First-principles data

PBEsol on rescaled r2SCAN geometries run on Ru₂Si [Pnma, #62], isolated 0.8 nm thick (010) slab, 4 atomic layers thick, [100] transport direction, T = 300 K (remark: not checked against measurements) finished: ballistic conductance per unit width at E − E_F = -0.2 eV = 3.21 G₀/nm, ballistic conductance per unit width at E − E_F = -0.1 eV = 3.66 G₀/nm, ballistic conductance per unit width at E − E_F = +0.1 eV = 4.52 G₀/nm, ballistic conductance per unit width at E − E_F = +0.2 eV = 4.83 G₀/nm
r2SCAN+rVV10 run on single Y adatom on the Ta(110) surface finished: d_TS(ad–Ta), shortest, lowest-barrier hop = 2.87 Å, adatom height at the transition state of the easiest hop, relative to the clean surface's outermost atom = 2.39 Å, q_Bader at the saddle point of the easiest hop = 1.10 e, absolute Hirshfeld spin moment of the adatom at the saddle point of the easiest hop = 0.00 μB